DFT results

Al₄Co₅Si (space group P4/mmm, tetragonal) | r²SCAN | D(E) averaged from about 0.2 eV below to about 0.2 eV above EF 0.326 states/eV per atom | spin polarisation in the vicinity of the Fermi level 55.20 % | maximum local spin moment 0.729 μB